Calculations on C5MoSi3W [R3m, #160] with MN15-L yield a D(E) averaged from about 0.2 eV below to about 0.2 eV above E_F of 0.298 states/eV per atom.
With PBEsol, we obtain for Al2Co3Pt3 [Pmmm, #47] a D(E) averaged from about 0.2 eV below to about 0.2 eV above E_F of 1.031 states/eV per atom, a spin polarisation near the Fermi level of -72.45 %, a shear modulus (VRH average) of 88.39 GPa, a VRH Young's modulus of 234.0 GPa, a largest atomic spin magnetic moment of 1.502 μ_B and a Poisson's ratio (Hill) of 0.324.
With r2SCAN, we obtain for Lu2Pd3Si4Zn [P-4m2, #115] (remark: doubtful) a D(E) averaged from about 0.2 eV below to about 0.2 eV above E_F of 0.293 states/eV per atom.
Calculations on MnB4 [Pnnm] (+2% biaxial strain in the (100) plane) with MS0 yield a D(E) averaged from about 0.2 eV below to about 0.2 eV above E_F of 0.096 states/eV per atom, a spin polarisation near the Fermi level of -14.77 % and a largest atomic spin magnetic moment of 0.656 μ_B.
With WC, we obtain for InPt3 [I4/mmm, #139] a D(E) averaged from about 0.2 eV below to about 0.2 eV above E_F of 0.903 states/eV per atom and an average Fermi velocity of 3.331 10⁵ m/s.
Calculations on CaLaMg [I4mm, #107] with r2SCAN yield a D(E) averaged from about 0.2 eV below to about 0.2 eV above E_F of 1.099 states/eV per atom and an average Fermi velocity of 2.556 10⁵ m/s.
Calculations on Ru8V [I4/mmm, #139] with HISS yield a D(E) averaged from about 0.2 eV below to about 0.2 eV above E_F of 0.853 states/eV per atom.
With r2SCAN+D3(BJ)+SOC, we obtain for HfS4V [C2/m, #12] a D(E) averaged from about 0.2 eV below to about 0.2 eV above E_F of 0.328 states/eV per atom, a largest atomic spin magnetic moment of 1.240 μ_B and a magnitude of the largest atomic orbital magnetic moment of 0.017 μ_B.
Calculations on Ir7Ni2Rh [P3m1, #156] (under uniaxial strain of +3% in the [0001] direction) with LDA (remark: doubtful: the average over energy may be far from the value at the Fermi level itself, and can even change the other way) yield a D(E) averaged from about 0.2 eV below to about 0.2 eV above E_F of 1.496 states/eV per atom.
With r2SCAN, we obtain for BaNiSn3 [I4mm] a D(E) averaged from about 0.2 eV below to about 0.2 eV above E_F of 0.364 states/eV per atom.
Calculations on Ga2B2N3Sb [P3m1] (on the lattice of Ga2B2N3As) with r2SCAN+rVV10 yield a D(E) averaged from about 0.2 eV below to about 0.2 eV above E_F of 0.163 states/eV per atom.
Calculations on BiGeIn [Cm, #8] (using the InGeSb cell parameters) with HSE06 yield a D(E) averaged from about 0.2 eV below to about 0.2 eV above E_F of 0.338 states/eV per atom.